DFT results

formula  space group  case  functional  remark  result  measured
PdInSn  P3m1  (11-20) surface, 5.1 Å film  revPBE  -  E_vac − E_F 4.08 eV  -
PdPb2  I4/mcm  (101)-oriented surface, 11.3 Å film  r2SCAN+SOC  -  E_vac − E_F 4.05 eV  -
ilmenite-type CdSnO3  -  (0001)-oriented surface, 10.0 Å film  MACE-MPA-0 (machine-learned potential)  -  specific surface energy 0.62 J/m²  -
InAs  Pa-3  (001)-oriented surface, 11.1 Å film  WC  doubtful: it includes the strain energy of another functional's geometry  specific surface energy 0.48 J/m²  InAs (F-43m): surface energy = 0.43 J/m² (single crystal, (110) face, indentation)
Al6P3Sb2As  C2  -  DFT (PBE)  -  hole effective mass m_h* harmonically averaged over directions 0.279 m₀; arithmetic mean of the Voigt and Reuss shear moduli 38.35 GPa; polycrystalline Young's modulus (Hill) 96.46 GPa; Γ-point frequency of the computational cell's topmost phonon branch 387.3 cm^-1; ΔE_mix vs. P-4m2 Al2PSb and P-4m2 Al2PAs 5.188 meV/atom  -
InGa2P2As  Imm2  -  PBEsol+D3(BJ)  doubtful: it includes the strain energy of another functional's geometry  E_form -0.24 eV per atom  -
HfNbCP  P4/mmm  -  DFT (PBEsol)  -  average volume per atom 14.1 Å^3/atom  -
SrGa2H2  P-3m1  Ba substituting for Sr, 1 in 8  MACE-MPA-0 (machine-learned potential)  -  ΔE_sub 0.02 eV  -
SrCuSb  P6_3/mmc  (11-20)-oriented surface, 6.7 Å film  DFT (PBEsol)  -  ionization energy 3.85 eV  -
Nb2CN  P-6m2  (11-20)-oriented surface, 6.0 Å film  DFT (PBEsol)  -  mean density of states in a window of roughly ±0.2 eV centred on E_F 0.646 states/eV per atom  -
InAuPdSn  P3m1  (11-20)-oriented surface, 4.2 Å film  DFT (PBE)  doubtful  mean density of states in a window of roughly ±0.2 eV centred on E_F 0.436 states/eV per atom  -
thortveitite-type In2Ge2O7  -  (110)-oriented surface, 5.3 Å film  DFT (PBE)  -  electron affinity (EA) 5.84 eV  -